the aqueous cleavage of the Si-Ge bond of Si(GeH3)2F-GeH3 (a cluster model of SiGe) by F⁻, 3 further explicit waters, etchant at 1 mol/L, associative path by PBE0-D3(BJ)/SMD//B3LYP-D4 (remark: this method missed its lab check) -> Gibbs energy ΔG of the post-reactive complex relative to the reactants at infinite separation (25 °C) -46.2 kJ mol⁻¹
the aqueous oxidation of the Si-Sn bond of SiH2(OH)-SnH3 (a cluster model of SiGeSn) by HO2⁻, 3 further explicit waters, etchant at 1 mol/L, multistep oxidation by ωB97M-V/SMD//B3LYP-D4 (remark: this method missed its lab check) -> Gibbs energy ΔG of the post-reactive complex relative to the reactants at infinite separation (25 °C) -459.5 kJ mol⁻¹